{"compound": "N vacancy with added H near the interface of Si3N4 on the polar faces of GaN", "system": "1.4 Å into the amorphous Si3N4 from interface 2, the N face, (000-1), of GaN against Si3N4", "method": "HSE", "remark": "one site in one model; one charge is only metastable; the passivant doesn't stay bonded at the defect; its depth differs with its charge; this method missed its lab check", "Et − Ev (+2/+1), GaN [eV]": 4.39}
{"compound": "an N vacancy near the interface of SiO2 on the polar faces of GaN", "system": "1.3 Å into the GaN from interface 1, the Ga face, (0001), of GaN against SiO2", "method": "HISS", "remark": "one site in one model; a metastable level in HSE06; the defect moves or rebonds away from this site; includes a wider rearrangement of the stack; an unsure charge correction; the same calculation in HSE06 missed its lab check", "Et − Ev (+3/+2), GaN [eV]": 2.72, "Et − Ev (+2/+1), GaN [eV]": 2.25}
{"compound": "an N vacancy near the interface of Al2O3 on GaN(0001)", "system": "1.5 Å into the GaN from interface 1, the Ga face, (0001), of GaN against Al2O3", "method": "HISS", "remark": "one site in one model; the defect moves or rebonds away from this site; includes a wider rearrangement of the stack; the same calculation in HSE06 missed its lab check", "Et − Ev (+3/+1), GaN [eV]": 2.20}
{"compound": "near-interface O vacancy in Al2SiO5/GaN(0001)", "system": "3.0 Å into the amorphous Al2SiO5 from interface 1, the Ga face, (0001), of GaN against Al2SiO5, at a site bonded to 1 Al + 1 Si", "method": "r²SCAN", "remark": "one site in one model; a metastable level in HSE06; the same calculation in HSE06 missed its lab check", "Et − Ev (+1/0), GaN [eV]": 1.03}